First-principles data

When MgVI4 in P2/m is calculated with LDA, the largest local spin magnetic moment μ_spin is 2.492 μ_B.

When CdHg3S2Te3Zn in Pm, no. 6 is calculated with r2SCANh, the computed electronic band gap is 0.21 eV.

When Ni4O4STe3 in I4mm, no. 107 (spins alternating (110) planes) is calculated with PBEsol, the cell volume per atom is 16.3 Å3/atom.

When TiSn3S7Te in P3m1 (+2.4% uniaxial strain along [11-20]) is calculated with r2SCAN+rVV10, the lattice parameter a is 3.654 Å, the unit-cell edge length c is 24.01 Å, the theoretical density is 4.453 g/cc, the nearest-neighbor distance averaged over all atoms is 2.561 Å, the shortest Te–X distance (X in the first shell) is 2.900 Å and the distance from tellurium to the furthest atom in its first coordination sphere is 2.901 Å.

When In4AlP4As in R3m (-2% biaxial strain in the (11-20) plane) is calculated with HSE06, the strain along the (11-20) plane normal is 1.445 %.

We ran PBEsol on Au2Ba2SeTe2 in C2/m, no. 12 and found that its hole effective mass (harmonic mean over directions) is 0.135 m₀.

We ran HSE06+D3 on Br4C4S3 in P-1, no. 2 (-1.5% biaxial strain in the (010) plane) (remark: doubtful) and found that its hole effective mass (harmonic mean over directions) is 3.486 m₀.

When RbIrF6 (rubidium hexafluoroiridate(V)) in R-3m, no. 166 (on the lattice of KIrF6) is calculated with LDA, the computed electronic band gap is 0.00 eV.